First-principles data

cubic NbBaO3 by r²SCAN => density of states within about 0.4 eV of the Fermi level 0.253 states/eV per atom
IrGe (Pnma) by GGA-PBEsol => density of states within about 0.4 eV of the Fermi level 0.529 states/eV per atom
Cu3Ba2 (R-3m) by vdW-DF => density of states within about 0.4 eV of the Fermi level 0.523 states/eV per atom
V2CSn MAX phase by MS2 => density of states within about 0.4 eV of the Fermi level 0.714 states/eV per atom